{"compound": "bare Cu(111)", "system": "ordered monolayer of the thiol C12H26S (R-SH → RS* + ½ H2, R = dodecyl), 3.64 molecules per nm², 1 per cell", "method": "r2SCAN+rVV10 on rev-vdW-DF2 geometries", "remark": "not checked against measurements", "work function of the bare surface [eV]": 4.95}
{"compound": "unmodified molybdenum (110)", "system": "ordered monolayer of the carboxylic acid C13H10O2 (R-COOH → RCOO* + ½ H2, R = biphenyl-4-yl), coverage 4.09 molecules nm⁻², 2 per surface cell", "method": "r2SCAN+rVV10 on rev-vdW-DF2 geometries", "remark": "not checked against measurements", "work function of the bare surface [eV]": 4.77}